Computed values

PdPt3Au2Zn2 (I4mm)
functional: PET-OMat-S (machine-learned potential)
G_Hill: 41.92 GPa
E_VRH: 116.2 GPa
maximum zone-centre vibrational frequency of the computational cell: 207.2 cm-1
enthalpy of mixing ΔH_mix from the P4/mmm end members Pd₂AuZn and Pt₂AuZn: -0.369 meV/atom
ν (Hill average): 0.385
isotropic aggregate V_P: 3.727 km s⁻¹